Computed values

single Fe adatom on the adsorbate-free Ti-terminated TiN(111) face | RPBE (remark: the same calculation in r2SCAN+rVV10 missed its lab check on metal adatoms; functionals disagree on its spin; the slab's magnetism may be an artefact) | adsorption energy relative to the free atom (negative = bound): -3.622 eV
gaseous Ta(NtBu)(NMe2), name: (tert-butylimido)(dimethylamido)tantalum | ωB97X-D3(BJ) | E$_{ZPE}$: 5.694 eV
layered hexagonal (held flat) GaN with Ca on 8.33% of the cation sites and Ti on 8.33% of the cation sites, stress-free, one quasi-random Ga40Ca4Ti4N48 cell | r²SCAN+rVV10 | effective coordination number of nitrogen: 3.7 | mean bond length at N sites: 1.982 Å
gas-phase dissociation Hacac⁻ → CH3C(CH)OH⁻ + CH3CO, parent molecule: acetylacetone (enol) | ωB97M-V//ωB97X-D3(BJ) (remark: not checked against measurements; more diffuse functions might bind the anion more; the ion is at best metastable; a dipole-bound anion wouldn't show in this basis) | fragmentation energy at 0 K: 3.35 eV
Si substituting for Ti at the metastable form of the coincidence interface of C54 TiSi2(001) with N-terminated TiN(111), substituting for Ti 0.7 Å from the interface plane, one antisite atom per 1.38 nm², matched at 7:19 surface cells, rotated by 4.2°, TiN strained by -3.1% and -3.6%, with a the shortest axis and c the longest | r²SCAN (remark: not checked against measurements; an idealized interface, with no sites tried inside the TiN; the clean interface may be only metastable) | solute binding energy relative to a substitutional site in bulk TiSi$_2$, negative if bound: -2.18 eV
cubic CoAl (Pm$\bar{3}$m), B$_{i}$ diffusion | RPBE on rescaled r²SCAN geometries (remark: not checked against measurements; run without spin, though r2SCAN would give the crystal moments) | migration barrier for 3D diffusion without ZPE correction: 0.64 eV | migration energy E$_m$ for three-dimensional diffusion including r2SCAN ZPE: 0.59 eV
a free-standing (100) film of 6 cation layers cut from β (C2/m) Ga2O3, indexed on a 12.2 × 3.0 × 5.8 Å cell, 2×1 cell, with 2 HCl taken up on each face per 35 Å² cell | r²SCAN+rVV10 (remark: not checked against measurements) | specific surface energy (mean of both faces, relative to the crystal and free HCl at 0 K): 0.01 J m-2 | energy relative to the bulk β (C2/m) phase and free HCl at 0 K: 2.2 meV per cation | energy of adsorption on the initially bare film, per HCl (negative when energetically favoured): -0.967 eV
free-standing ZrO$_2$ slab (parent phase: polar orthorhombic Pca21, orientation: (001), cation layers: 6), polar c direction, ε$_∥$ = +3% (biaxial), both faces bare, their signs taken from the polarization as cut | LDA on r²SCAN+rVV10 geometries (remark: not checked against measurements) | relative energy of the identically strained bulk counterpart (unstrained monoclinic P21/c bulk taken as zero): 167.6 meV per cation
CH$_3$C on the Ni/Si-terminated (111) surface of NiSi | rev-vdW-DF2 | net QTAIM charge on the adsorbate: -1.60 e | ΔΦ (after minus before adsorption) at one adsorbate per 1.16 nm²: -0.22 eV | wavenumber of the stiffest harmonic adsorbate mode: 2992 cm-1
bixbyite In$_2$O$_3$, Si–O complex (Si$_{In}$–O$_{i}$), charge 0, spin 1/2, on the In site with 6 O at a mean 2.19 Å, about C1 symmetry, nucleus: Si with 4 O at 1.62 to 1.68 Å, part of the defect, 3.49 Å from the atom with the most spin | r²SCAN on HSE06 geometries (remark: this charge is never the stable one) | net spin within the atom's Voronoi cell: 0.007 electrons
amorphous In-Ga-Zn-O (In:Ga:Zn = 1:3:2), Zn atom (bonded to 4 O at 1.93 to 2.01 Å), pristine, quenched model 5 | LAK on r²SCAN geometries (remark: such values missed their lab check; a learned potential made the glass) | nuclear quadrupole coupling constant C_Q of ⁶⁷Zn: 12.4 MHz
zincblende SiC, Cd on the Si site, +1 charge state with 3 unpaired e⁻ | HSE06 (remark: from a small supercell, whose images affect the defect strongly) | Cd–C interatomic distance (4 closest C neighbours): 2.17 Å | spring constant along the Cd–C axis for each of the 4 nearest C atoms: 6.8 eV/Å²